Calculated properties

The V_Sc^{0} defect (6-fold site) in monoclinic Sc3Al3N2O6 (space group C2/m, no. 12) (28-atom supercell, referenced to the pure elements) was studied in AM05 (remark: doubtful: it includes the strain energy of another functional's geometry), where its E_f equals 10.06 eV.
Within r2SCAN+rVV10, the V_F^{0} defect in cubic Rb2CaNiF6 (space group Fm-3m, no. 225) (30-atom supercell, referenced to the pure elements) (remark: doubtful: it includes the strain energy of another functional's geometry) is found to have an E_f of 5.97 eV.
The V_Al^{0} defect (site 6 of 7) in monoclinic GaAl7P3As5 (space group Pm, no. 6) (32-atom supercell, referenced to the pure elements) was studied in LDA (remark: doubtful: it includes the strain energy of another functional's geometry), where its E_f equals 4.56 eV.
Within PBEsol, the V_Ni^{0} defect (4-fold site) in tetragonal Sr2RhNi3Sb4 (space group P-4m2, no. 115) (30-atom supercell, referenced to the pure elements) is found to have an E_f of 0.38 eV.
A neutral Mg interstitial in Mg2Au (space group Pnma) (24-atom cell, Mg-rich) was studied in HSE06 (remark: doubtful: it includes the strain energy of another functional's geometry), where its E_f equals 1.62 eV.
Within PBEsol, the V_I^{0} defect (site 1 of 3) in monoclinic Rb2CoI4 (space group P2_1/m, no. 11) (28-atom supercell, referenced to the pure elements) is found to have an E_f of 2.02 eV.
The V_W^{0} defect in triclinic LuWO4Cl (space group P-1, no. 2) (28-atom supercell, referenced to the pure elements) was studied in PBEsol (remark: doubtful), where its E_f equals 12.89 eV.
Within r2SCAN, the V_Sn^{0} defect (site 6 of 7) in triclinic ordered Sn0.4375Ge0.5625 (space group P1, no. 1) (in the tin-rich limit, using a cell of 32 atoms) is found to have an E_f of 1.81 eV.
Within PET-OMat-S (machine-learned potential), the V_Co^{0} defect in cubic TiFeCoGa (space group F-43m, no. 216) (32-atom supercell, referenced to the pure elements) is found to have an E_f of 1.66 eV.
Within r2SCAN+rVV10, the Co_Al^{0} defect (site 1 of 7) in triclinic CoAl3 (space group P-1, no. 2) (in the cobalt-rich limit, using a cell of 32 atoms) is found to have an E_f of 0.53 eV.
The Ga_B^{0} defect in orthorhombic In2GaBAs4 (space group Pmm2, no. 25) (32-atom supercell, referenced to the pure elements) was studied in MACE-MPA-0 (machine-learned potential), where its E_f equals -1.70 eV.
The V_P^{0} defect in tetragonal BaMnRhP2 (space group I-4m2, no. 119) (25-atom supercell, referenced to the pure elements) was studied in LDA (remark: doubtful: it includes the strain energy of another functional's geometry), where its E_f equals 3.97 eV.
Within LAK, the H_i^{0} defect in rhombohedral KNa2Cu3P2 (space group R-3m, no. 166) (32-atom supercell, referenced to the pure elements) (remark: doubtful: it includes the strain energy of another functional's geometry) is found to have an E_f of 0.88 eV.
A neutral Ar interstitial in CsNa2Bi (space group R-3m) (32-atom cell, from the pure elements) was studied in vdW-DF3-opt2 (remark: doubtful: it includes the strain energy of another functional's geometry), where its E_f equals 0.38 eV.
The V_O^{0} defect (next to 2 Si) in monoclinic SnGeSi2O8 (space group P2/m, no. 10) (48-atom supercell, referenced to the pure elements) was studied in PBEsol, where its E_f equals 4.05 eV.
The V_Ti^{0} defect in tetragonal TiMo5Al2 (space group P-4m2, no. 115) (32-atom supercell, referenced to the pure elements) was studied in r2SCAN, where its E_f equals 4.01 eV.